With r2SCAN ΔSCF on r2SCAN+rVV10 geometries, we obtain for a surface Ta atom (bonded to H and 4 N, and to Si of the adsorbate; 0.6 Å below the adsorbate-free surface's top heavy atom) beside reacted SiH3(NiPr2) (split into C6H16NSi (on N and Ta) and H (on Ta)) on bare, distorted (100) surface of cubic TaN (surface concentration Γ = 0.65 nm⁻²) (remark: its lab check passed, but had no case like this; the thin slab distorts; the surface is metastable, as it has a lower form; the slab is probably too thin, so it may be 0.4 eV off; other products may be lower) a Ta 4f7/2 BE shift from the substrate signal of -0.77 eV, a Ta 4f7/2 core-level shift excluding final-state screening, relative to the same line of the substrate of -1.06 eV and a final-state term of ΔEB(Ta 4f7/2) relative to the substrate peak of 0.29 eV.
Calculations on a freestanding 3.04 nm thick membrane with (110) surface orientation, made of nickel monoaluminide in Pm-3m, no. 221 (15 ML thick) with RPBE on rescaled r2SCAN geometries (remark: not checked against measurements) yield an energy ΔE above the bulk crystalline phase (T = 0 K) of 0.072 eV/atom and an excess energy per unit nominal surface area at 0 K of 1.44 J/m2.
Calculations on the reaction Ti(C6H6)2(g) + 1/2 [Al(N(CH3)2)3]2(g) + 33/2 H2(g) → TiAl(s) + 3 CH3NCH2(g) + 12 CH4(g) with ωB97M-V with measured sublimation enthalpies and rev-vdW-DF2's formation energy of the solid (remark: this method missed its lab check) yield a reaction enthalpy ΔH at T = 298 K of -7.92 eV.
Calculations on Cl randomly substituted for N in ditantalum nitride in P-3m1, no. 164 (6.1 defects per 100 lattice sites, i.e. 18% of the N sublattice) with DFT-PBEsol (remark: many defects may have changed form on relaxing; not fully relaxed) yield a typical Cl–Cl nearest-neighbor distance of 2.74 angstrom, a typical nearest-neighbor distance from Cl to N of 2.95 angstrom, a typical nearest-neighbor distance from Cl to Ta of 2.41 angstrom, a typical N–N nearest-neighbor distance of 3.06 angstrom, a typical nearest-neighbor distance from N to Ta of 2.15 angstrom and a typical Ta–Ta nearest-neighbor distance of 2.81 angstrom.
Calculations on an O atom (bonded to 2 Ga and 1 Zn at 1.81 to 2.09 Å) in InGaZnO4 (amorphous, low density, 5.24 g/cm³) (melt-quench model no. 1, without defects) with LAK on r2SCAN geometries (remark: such values missed their lab check; a learned potential made the glass) yield a C_Q (e²qQ/h) of ¹⁷O of 4.92 MHz.
With r2SCAN+rVV10//rev-vdW-DF2, we obtain for the reaction SiCl2SiCl3* → SiCl3* + SiCl2* on Si-terminated tetragonal MoSi2(112) precovered with 3.2 CH per nm² (1.24 nm² cell) (remark: not checked against measurements; the surface itself rearranges) a reaction energy relative to isolated adsorbed species, without coadsorbate interactions of -0.80 eV.
With rev-vdW-DF2//r2SCAN+rVV10, we obtain for the ligand transfer F* + Si(CH3)3(NMe2) → NMe2* + SiF(CH3)3, which hands NMe2 to a top Si atom (originally bonded to 3 O and 1 F) on α-cristobalite SiO2(101) with 4.9 F per nm² (1.63 nm² cell) (remark: r2SCAN+rVV10 missed its lab check on barriers) an intrinsic barrier from the adsorbed state of 1.19 eV, an ETS relative to the separated reactants of 0.74 eV, an Ea,rev (from the adsorbed products) of 1.50 eV and an effective barrier including desorption, defined as the largest rise from any state to a later state of 1.19 eV.
With ωB97M-V/SMD//B3LYP-D4, we obtain for the aqueous cleavage of the Ge-Si bond of GeHF2-SiH3 (a cluster model of SiGe) by OH⁻ (3 further explicit waters, etchant at 1 mol/L, associative path) (remark: this method missed its lab check; in ωB97M-V/SMD it lies below a neighboring minimum, so is no barrier from that side) a ΔG(separated reactants → H-transfer TS3) at 25 °C of 77.1 kJ mol⁻¹.
Calculations on an In atom (bonded to 6 O; 2.70 Å from the defect) at interstitial H (charge -1; as a hydroxyl; nearest metals Ga at 2.7 Å, In at 2.7 Å, In at 2.8 Å, In at 2.9 Å and In at 3.1 Å) in amorphous In-Ga-Zn oxide (In:Ga:Zn = 2:2:1) with DFT-r2SCAN (remark: such values missed their lab check, which had only other elements; a learned potential made the glass; metals trap two of the electrons, and in HSE06 such forms are almost never as stable as charge +1) yield a C_Q(¹¹⁵In) of 293 MHz and a η (EFG) of 0.57.
Calculations on the gas-phase dissociation In(O2CH)3⁺ (rearranged) → In(O2CH)2 + O2CH⁺ (rearranged) with ωB97M-V//ωB97X-D3(BJ) (remark: not checked against measurements) yield an energy of dissociation at 0 K of 1.36 eV.
Calculations on a Hf atom (bonded to 6 O at 2.05 to 2.22 Å; 3.9 Å into the amorphous HfO2 from the SiO2/HfO2 interface nearest the channel's upper face) in a stack of HfO2/SiO2 on Si(001) (model 2) with PBEsol ΔSCF on HSE06 geometries (remark: atoms' shifts narrowly missed their lab check; one small model of the interface; a final state kept from drawing electrons into an empty level; the frozen core made Hf's shifts 21% too large in test molecules) yield a Hf 4f chemical shift from the average binding energy in the bulk-like region of the amorphous HfO2 of 0.00 eV, an initial-state Hf 4f CLS (vs. a-HfO2 interior average) of -0.01 eV and an electronic relaxation contribution to the Hf 4f BE shift from the average over interior hafnium atoms of the amorphous HfO2 of 0.01 eV.
Calculations on the gas-phase dissociation Rh(CO)(NH3) → Rh(CO) + NH3 with PBE0-D3(BJ)//ωB97X-D3(BJ) (remark: not checked against measurements) yield a BDE(0 K) of 1.34 eV.
Calculations on a substrate-free HfO2 film 12 cation layers thick, cut parallel to the (100) plane of the antipolar Pbca crystal (indices based on a 10.0 × 5.2 × 5.0 Å unit cell, bare surfaces) with PBEsol on r2SCAN+rVV10 geometries (remark: not checked against measurements) yield a surface energy (mean of both faces) of 1.9 J/m2, an E_rel (reference: bulk monoclinic P21/c) of 308.6 meV per cation, a polymorph energy of the bulk from which the slab was cut, measured from the monoclinic (P21/c) bulk of 42.3 meV per cation and an absolute vacuum-level difference between the two surfaces of 0.00 eV.
With DFT-r2SCAN, we obtain for a Zn atom (bonded to 4 O; 1.78 Å from the defect) at an O vacancy (charge +2; the missing O was bonded to 2 In and 2 Zn; nearest metals Zn at 1.8 Å, In at 2.3 Å, Zn at 2.9 Å, In at 2.9 Å and Zn at 3.2 Å) in amorphous multicomponent oxide with In, Ga and Zn cations in a mole ratio of 2:1:2 (remark: such values missed their lab check; a learned potential made the glass) a ⁶⁷Zn C_Q of 29.8 MHz and a η (EFG) of 0.47.
Calculations on the gas-phase reaction Si2H6 → SiH(SiH3) + H2 with transition-state theory on ωB97M(2)//PBE0-D3(BJ) (remark: not checked against measurements; the saddle lies below the separated products) yield a log10[k∞(200 °C)/s⁻¹] of -9.9, a log10[k∞(300 °C)/s⁻¹] of -5.6 and a log10[k∞(400 °C)/s⁻¹] of -2.7.
With DFT-r2SCAN, we obtain for the Frank partial of vacancy type in BAs in F-43m (Burgers vector 1/3⟨111⟩, line along ⟨110⟩, fault plane (111), lowest core structure found, dipole array with cores 14 Å apart) (remark: not checked against measurements; a split core, whose energy depends on the cell) a dislocation core energy per unit length (core radius rc = b), average of the As and B cores of 1.143 eV/Å and a total energy per unit length of dislocation line, E_core + Eel + ESF, As/B core average of 1.545 eV/Å.